| Compound | Case | Method | Remark | Segregation energy from a substitutional site in bulk Ru (negative if bound) [eV] |
|---|---|---|---|---|
| Ar at the (10-12)[1-210] symmetric tilt grain boundary of hcp Ru | solute at the Ru site with the most free volume, 1 atom per 0.69 nm² | r²SCAN | this method missed its lab check | -1.56 |